First-principles data

PBEsol predicts that Ca$_2$AgAuO$_4$ [C2/m, monoclinic] has an aggregate shear-wave velocity V$_S$ of 2.459 km s⁻¹ and a Debye temperature from elastic constants of 344.4 K.
MACE-MPA-0 (machine-learned potential) gives Mg$_4$PdAu$_3$Al$_2$ [C2, monoclinic] an aggregate shear-wave velocity V$_S$ of 1.946 km s⁻¹ and a Debye temperature from elastic constants of 244.8 K.